tetragonal BiOCl by HSEsol (remark: the highest polar mode's) -> ν_TO(Γ) 504 1/cm
zircon-type ScPO₄ (I4₁/amd) by HSE06 (remark: the highest polar mode's) -> ν_TO(Γ) 1091 1/cm